DFT results

crystal; symmetry; case; method; remark; result
SrGaSi; P-6m2; In substituting for Ga, 1 in 8; r2SCAN; -; density of states within about 0.4 eV of the Fermi level 0.337 states/eV per atom
rhombohedral C5 O3 Ti8; R3̄m; V_Ti⁰ (next to 4 C and 2 O), periodic cell with 32 atoms; r2SCAN; -; density of states within about 0.4 eV of the Fermi level 0.308 states/eV per atom
Sr6AuN; C2/m; neutral Sr vacancy (9-fold site), 32-atom cell; HSE06; -; density of states within about 0.4 eV of the Fermi level 0.630 states/eV per atom
rhombohedral Au1 In3 S8 Sn2; R3m; -; r2SCAN+D3(BJ); -; density of states within about 0.4 eV of the Fermi level 0.089 states/eV per atom
Y2BiO2; I4/mmm; S substituting for O, 1 in 10; r2SCAN; -; density of states within about 0.4 eV of the Fermi level 0.131 states/eV per atom
Co; Fm-3m; Si substituting for Co, 1 in 27; HSE06; -; "density of states within about 0.4 eV of the Fermi level 0.366 states/eV per atom; spin polarisation near the Fermi level -49.86 %; largest spin moment on one atom 1.932 μB"
hexagonal copper germanide; P6₃/mmc; Cu_Ge⁰, periodic cell with 24 atoms; LDA; -; density of states within about 0.4 eV of the Fermi level 0.294 states/eV per atom
tetragonal Ag1 Ga6; P4/mmm; V_Ga⁰ (12-fold site), periodic cell with 28 atoms; PBEsol; -; density of states within about 0.4 eV of the Fermi level 0.378 states/eV per atom
tetragonal Au14 In1 Zn1; P4/mmm; Hᵢ⁰, periodic cell with 32 atoms; r2SCAN+SOC; -; density of states within about 0.4 eV of the Fermi level 0.294 states/eV per atom
rhombohedral C2 Hf4 N5 Ti3; R3m; P_N (site 2 of 5), 6.67% P doping; LDA; -; density of states within about 0.4 eV of the Fermi level 0.315 states/eV per atom
tetragonal Fe4 Nb5 Si4; I4/m; V_Si⁰, periodic cell with 26 atoms; r2SCAN+rVV10; -; "density of states within about 0.4 eV of the Fermi level 0.576 states/eV per atom; spin polarisation near the Fermi level -2.53 %; net spin moment of the cell 18.48 μB; largest spin moment on one atom 2.641 μB"
tetragonal Al3 Ba2 Ga4 Mg1; P4̄m2; Mg_Ba⁰, periodic cell with 30 atoms; PBEsol; -; density of states within about 0.4 eV of the Fermi level 0.336 states/eV per atom
monoclinic As1 Cr1 Sb4 Zr10; C2; V_Zr⁰ (6-fold site), periodic cell with 32 atoms; MGGAC; doubtful: the average over energy may be far from the value at the Fermi level itself, and can even change the other way; density of states within about 0.4 eV of the Fermi level 0.744 states/eV per atom
trigonal Ga3 Rh2 Ru1; P3̄m1; Au_Ru, 16.7% Au doping; PBEsol; -; density of states within about 0.4 eV of the Fermi level 0.247 states/eV per atom
tetragonal Ba1 In2 Pd1 Pt1; P4/nmm; -; r2SCAN+SOC; -; density of states within about 0.4 eV of the Fermi level 0.524 states/eV per atom
trigonal La6 Rh1 Sb2; P31m; -; v2-sregTM; -; density of states within about 0.4 eV of the Fermi level 1.243 states/eV per atom
tetragonal C2 Hf3 N2 Ti1; P4/mmm; N_C⁰ (next to 6 Hf), periodic cell with 32 atoms; r2SCAN+SOC; -; density of states within about 0.4 eV of the Fermi level 0.296 states/eV per atom
cubic Al1 Nb6 W1; Pm3̄; V_W⁰, periodic cell with 32 atoms; HSE06; -; density of states within about 0.4 eV of the Fermi level 0.731 states/eV per atom
tetragonal Ga1 La1 N1 Pt1; P4/nmm; -; OFR2; -; density of states within about 0.4 eV of the Fermi level 0.337 states/eV per atom
Ag2Cu3; P4/nmm; Mg substituting for Ag (13-fold site), 1 in 16; r2SCAN; -; density of states within about 0.4 eV of the Fermi level 0.285 states/eV per atom
rhombohedral Ba2 Ga1 Ge1 Pt6; R3̄m; -; r2SCAN; -; density of states within about 0.4 eV of the Fermi level 0.369 states/eV per atom
tetragonal B2 Mo3; P4/mbm; La_Mo (12-fold site), site fraction 1/18; LDA; -; density of states within about 0.4 eV of the Fermi level 0.572 states/eV per atom
tetragonal Ir5 P2 Y2; P4/mmm; V_Ir⁰ (12-fold site), periodic cell with 36 atoms; HLE17; -; density of states within about 0.4 eV of the Fermi level 0.433 states/eV per atom
tetragonal Co2 Fe1 Ni2; I4mm; Au_Ni (next to 4 Fe and 8 Ni), 25% Au doping; r2SCAN+rVV10; -; "density of states within about 0.4 eV of the Fermi level 0.799 states/eV per atom; spin polarisation near the Fermi level -65.95 %; net spin moment of the cell 15.07 μB; largest spin moment on one atom 2.993 μB"
trigonal Sb2 Si1 Zr6; P31m; Si_Sb⁰, periodic cell with 27 atoms; PBEsol; doubtful: the average over energy may be far from the value at the Fermi level itself, and can even change the other way; density of states within about 0.4 eV of the Fermi level 0.520 states/eV per atom
trigonal Hf9 N24 Ta2 Zr13; P31m; short dopant–dopant distance; r2SCAN+SOC; -; density of states within about 0.4 eV of the Fermi level 0.259 states/eV per atom
Pd3Ni2; C2/c; neutral Pd vacancy (next to 6 Ni and 6 Pd), 30-atom cell; HISS; doubtful: the cells may be in different spin or electronic states, so their differences needn't come from the stated change; "density of states within about 0.4 eV of the Fermi level 0.314 states/eV per atom; spin polarisation near the Fermi level -34.72 %; net spin moment of the cell 15.11 μB; largest spin moment on one atom 1.647 μB"
tetragonal Ag1 In2 Zr1; P4/mmm; Hf_Zr, site fraction 1/8; r2SCAN; -; density of states within about 0.4 eV of the Fermi level 0.368 states/eV per atom
CrRh2Pt; P4/mmm; Pd substituting for Rh, 1 in 16; PBEsol; -; "density of states within about 0.4 eV of the Fermi level 1.029 states/eV per atom; spin polarisation near the Fermi level 42.80 %; net spin moment of the cell 13.47 μB; largest spin moment on one atom 2.146 μB"
monoclinic La2 Ni2 Sn1; P2/m; -; r2SCAN; -; density of states within about 0.4 eV of the Fermi level 0.734 states/eV per atom
CaC6; P63/mmc; neutral Ca interstitial, 42-atom cell; LDA; doubtful: the cell, or its vacuum, may be too small for this result; density of states within about 0.4 eV of the Fermi level 0.188 states/eV per atom
ZrFeCo2; C2/m; neutral Co-on-Fe antisite (site 1 of 2), 36-atom cell; r2SCAN; -; "density of states within about 0.4 eV of the Fermi level 0.893 states/eV per atom; spin polarisation near the Fermi level -40.05 %; net spin moment of the cell 40.03 μB; largest spin moment on one atom 2.798 μB"